DFT results

Within LDA on r²SCAN+rVV10 geometries, an isolated slab with 6 metal-atom layers built from bulk non-polar Pbcn Hf0.5Zr0.5O2 in the (100) orientation (Miller indices referred to a 4.9 × 5.7 × 5.2 Å cell, alternating Hf and Zr planes, 2 H2O adsorbed per 30 Å² cell on each surface) (remark: the same calculation in r2SCAN+rVV10 missed its lab check; the bare film is only metastable) is found to have an E_ads per H2O on the clean slab (negative if exothermic) of -2.244 eV.
Within collision-limit rate theory on r²SCAN-D4//ωB97X-D3(BJ), the gas-phase protolysis InCl3 + (CH3)3CNH2 → In((CH3)3CNH)Cl2 + HCl (remark: the same calculation in ωB97M-V missed its lab check on rates; no saddle was found, and the real rate may be far lower; the pair may be trapped as a complex) is found to have a common logarithm of an upper bound on the second-order rate coefficient in cm³ molecule⁻¹ s⁻¹ at 100 °C in the infinite-pressure limit of -21.8, a common logarithm of an upper bound on the second-order rate coefficient in cm³ molecule⁻¹ s⁻¹ at 200 °C in the infinite-pressure limit of -19.4, a common logarithm of an upper bound on the second-order rate coefficient in cm³ molecule⁻¹ s⁻¹ at 300 °C in the infinite-pressure limit of -17.8 and a common logarithm of an upper bound on the second-order rate coefficient in cm³ molecule⁻¹ s⁻¹ at 400 °C in the infinite-pressure limit of -16.6.
One Kr atom in amorphous Al2SiO5 (at one cell's lowest site, centred 2.91 Å from the nearest atom of the undisturbed glass, closest contact Kr to O 3.01 Å) was studied in r²SCAN on r²SCAN+rVV10 geometries (remark: not checked against measurements; a learned potential made the glass), where its E_sol (vs. free gas, < 0 if bound) equals 0.10 eV.
The reaction Cl(g) → Cl(surface) on Co(0001) slab, initially bare, with Cl surface coverage of 14.3 atoms per square nanometre (periodic surface cell, 0.63 nm² in area) was studied in RPBE//r²SCAN+rVV10 (remark: r2SCAN+rVV10 missed its lab check; a rebuilt layer, which a real surface needn't reach), where its mean reaction energy between zero coverage and this coverage equals -2.37 eV.
Within DFT-HSE06, Cl on Te's site in Mg3CdTe4 (P-43m) (an ordered alloy) (remark: this method missed its lab check) is found to have an upper limit of the stable charge-state range of 1 e and a lowest thermodynamically stable charge state of -1 e.
An ordered monolayer of the alcohol C8H18O (R-OH → RO* + H*, R = octyl, H* on a surface anion) on bare tetragonal SrTiO3(001), SrO-ended (3.3 × 10¹⁴ molecules/cm², 1 per cell) was studied in optB88-vdW on rev-vdW-DF2 geometries (remark: not checked against measurements), where its reaction energy per molecule relative to the uncoated surface and gas-phase molecules (negative = favorable) equals -2.18 eV.
Hg on Si's site in zinc-blende SiGe (F-43m) (an ordered alloy, charge -1, spin 1/2, about Cs symmetry, nucleus: Ge with 4 Si at 2.39 to 2.40 Å, 3.82 Å from the atom with the most spin) was studied in PBEsol on HSE06 geometries (remark: sensitive to the k-mesh), where its spin-up minus spin-down electron count in the atom's Voronoi cell equals 0.025 electrons.
An ordered monolayer of the phosphonic acid C6H7O3P (R-PO(OH)2 → RPO3* + H2, R = phenyl) on (111) face of bare rhodium (4.02 × 10¹⁴ molecules/cm², 2 per cell) was studied in rev-vdW-DF2, where its mean count of surface attachment bonds equals 3 per molecule and its mean molecule–substrate oxygen–rhodium bond distance equals 2.04 Å.